Calculated properties

GGA-PBE run on Hf4Zr3Sn in Pmm2, No. 25, [010] axis strained uniaxially by -1.5% finished: mean density of states in a window of roughly ±0.2 eV centred on E_F = 0.871 states/eV per atom, energy relative to the unstrained structure = 2.257 meV/atom, applied uniaxial stress (σ > 0 for tension) = -2.254 GPa
GGA-PBEsol run on Sr2ZrRuO6 in C2/m, No. 12 finished: mean density of states in a window of roughly ±0.2 eV centred on E_F = 0.274 states/eV per atom, spin polarisation of the electronic states near the Fermi level = -97.67 %, max. atomic spin moment m_s = 1.084 μ_B